Simulation summary

C<sub>4</sub>H<sub>13</sub>Na<sub>5</sub>O<sub>16</sub>P<sub>2</sub> (space group No. 15)
functional: r²SCAN+rVV10
O 2p orbital occupancy per atom: 4.9
DOS-weighted average of E − E<sub>VBM</sub> over occupied O 2p states: -2.63 eV

Mg<sub>8</sub>In<sub>3</sub>Ga<sub>2</sub> (space group No. 65)
functional: DFT-r2SCAN
width of the hyperbolic frequency range: 0.00 eV
⟨ε<sub>2</sub>^inter⟩ (800–2500 nm): 41